Simulation summary

When a Cd(Mg) center (site 4 of 7) in SnYMg₁₄ (space group #38) (1 out of 42) is calculated with r2SCAN, the D(E) averaged from about 0.4 eV below to about 0.4 eV above EF is 0.435 states/eV per atom.
When a neutral Y(Rh) center in PtRh₂Y₅ (space group #69) (32-atom supercell) is calculated with PBEsol, the D(E) averaged from about 0.4 eV below to about 0.4 eV above EF is 0.986 states/eV per atom.
We ran PBEsol on Hf2NbSb (space group P4/mmm) and found that its D(E) averaged from about 0.4 eV below to about 0.4 eV above EF is 0.668 states/eV per atom.
We ran HSE12s on a neutral Vac(Al) center (site 3 of 4) in Al₈Mg₃Ca (space group #156) (36-atom supercell) and found that its D(E) averaged from about 0.4 eV below to about 0.4 eV above EF is 0.392 states/eV per atom.